Compound & System & Method & Remark & NQCC C_Q for ¹⁷O [MHz] \\
\hline
amorphous InGaZnO4 of low density (4.75 g/cm³) & O atom (bonded to 2 In and 1 Ga; 3.41 Å from the defect) at an O vacancy holding two H (charge 0; as two H on metals; the missing O was bonded to 1 Ga and 2 Zn; nearest metals Ga at 1.8 Å, Zn at 2.0 Å, Zn at 2.8 Å, In at 2.9 Å and Ga at 3.7 Å) & LAK on r2SCAN geometries & such values missed their lab check; a learned potential made the glass; the sign means little, as η is near 1 & 3.91 \\